Calculated properties

At the HSE06 hybrid DFT level, Cd3HgSe4 in Pm-3m (remark: doubtful: the cell and its end members may not have kept one structure) shows an energy relative to the composition-weighted average of CdSe and HgSe in their Fm-3m forms of 2.248 meV atom⁻¹.